Computed values

the reaction CF2C(O)CHC(CF3)O* → CF3C(O)CHC(CF)O* + F* on Ru(0001) was studied in harmonic transition-state theory on rev-vdW-DF2 (remark: this method missed its lab check on barriers), where its 200 °C forward rate constant, log10(k/s⁻¹) equals 8.6, its 300 °C forward rate constant, log10(k/s⁻¹) equals 9.3, its 400 °C forward rate constant, log10(k/s⁻¹) equals 9.8 and its log10 of the reverse rate constant in s⁻¹ at 300 °C, per site at unit coverages equals 4.3.

the elementary step HCOOH* → HCOO* + H* on Cl-covered Mo(110) with 5.3 preadsorbed Cl atoms per nm² (1.12 nm² surface supercell) was studied in harmonic transition-state theory on rev-vdW-DF2 (remark: this method missed its lab check on clean surfaces' barriers; the layer rearranges into a higher form than its reference, and a lower one may exist; the barrier may be too high, as the path starts above the reactants' lowest state), where its 200 °C forward rate constant, log10(k/s⁻¹) equals 9.5, its 300 °C forward rate constant, log10(k/s⁻¹) equals 10.3, its 400 °C forward rate constant, log10(k/s⁻¹) equals 10.9 and its log10 of the reverse rate constant in s⁻¹ at 300 °C, per site at unit coverages equals -1.7.